Simulation summary

formula	theory	d_TS(C-F), breaking bond [angstrom]	abs(ν_imag) at the TS, rigid slab [cm⁻¹]	net adsorbate charge at the transition state from Bader analysis [e]	ZPE difference between transition state and initial state [eV]
loss of one F atom from adsorbed CCF3 to the Ir(100) surface, leaving CCF2* and F*	rev-vdW-DF2	2.10	230	-0.76	-0.05